First-principles data

We ran MACE-MPA-0 (machine-learned potential) on rhombohedral BiAl₃O₆ (space group R3) and found that its energy of formation is -2.6 eV/atom.
We ran r²SCAN on cubic SiIn (space group Fm3̄m) (remark: doubtful: it includes the strain energy of another functional's geometry) and found that its energy of formation is 0.4 eV/atom.
We ran PET-OMat-S (machine-learned potential) on orthorhombic TiWVN₃ (space group Imm2) and found that its energy of formation is -0.9 eV/atom.
When cubic RbPbI3 (space group Pm-3m) is calculated with RPBE, the energy of formation is -1.2 eV/atom.
We ran MACE-MPA-0 (machine-learned potential) on AgCuAsS3 (space group Cc) and found that its energy of formation is -0.1 eV/atom.
When hexagonal Mg₄As₂S (space group P6̄m2) (P6̄m2-ordered, unlike-pair fraction 50%) is calculated with GGA-PBEsol, the energy of formation is -0.5 eV/atom.
When tetragonal Ti₂Rh₅Cu₂Al₅ (space group P4mm) is calculated with rev-vdW-DF2 (remark: doubtful: it includes the strain energy of another functional's geometry), the energy of formation is -0.8 eV/atom.
When rhombohedral Si₂C₃ (space group R3̄m) is calculated with PET-OMat-S (machine-learned potential) (remark: doubtful: it includes the strain energy of another functional's geometry), the energy of formation is 0.5 eV/atom.
We ran GGA-PBE on tetragonal Ca₃Ru₂O₇ (space group I4/mmm) and found that its energy of formation is -1.9 eV/atom.
We ran GGA-PBEsol on orthorhombic TaMo (space group Cmmm) (remark: doubtful: it includes the strain energy of another functional's geometry) and found that its energy of formation is -0.1 eV/atom.
We ran MACE-MPA-0+D3(BJ) (machine-learned potential) on tetragonal Sb₂O₂BrI (space group P4mm) and found that its energy of formation is -1.2 eV/atom.
When monoclinic SiGe₅P₈ (space group Pm) is calculated with r²SCAN (remark: doubtful: it includes the strain energy of another functional's geometry), the energy of formation is 0.2 eV/atom.
When tetragonal YCoGe₅ (space group P4/mmm) is calculated with GGA-PBE, the energy of formation is -0.2 eV/atom.
When orthorhombic ZrMoPCl (space group Pmm2) is calculated with PBE+D3(BJ), the energy of formation is -0.8 eV/atom.
When orthorhombic TiTaAl₄ (space group Amm2) is calculated with r²SCAN (remark: doubtful: it includes the strain energy of another functional's geometry), the energy of formation is -0.4 eV/atom.
We ran MACE-MPA-0 (machine-learned potential) on monoclinic SnSiO₄ (space group P2₁) and found that its energy of formation is -2.2 eV/atom.
When orthorhombic Rb₂VPAs (space group Immm) is calculated with GGA-PBEsol, the energy of formation is -0.1 eV/atom.
When monoclinic Pb₃Ge₅ (space group Pm) is calculated with GGA-PBEsol, the energy of formation is 0.2 eV/atom.
When Hf2N2S (space group Immm) is calculated with SevenNet-l3i5 (machine-learned potential), the energy of formation is -1.8 eV/atom.
We ran GGA-PBE on Ti3Co3GeSi2 (space group P-62m) and found that its energy of formation is -0.7 eV/atom.
We ran optB88-vdW on trigonal Ba₂Bi₂Te₅ (space group P3̄m1) and found that its energy of formation is -0.7 eV/atom.
When rhombohedral NiAl₂B₆ (space group R3̄m) is calculated with GGA-PBEsol, the energy of formation is 0.0 eV/atom.
When trigonal NiCuIn (space group P3m1) is calculated with GGA-PBEsol, the energy of formation is 0.1 eV/atom.
We ran GGA-PBEsol on rutile NbO₂ and found that its energy of formation is -2.6 eV/atom. Experimentally, NbO2 (P42/mnm) has a formation enthalpy of -797 kJ/mol, or -2.75 eV/atom (rutile type).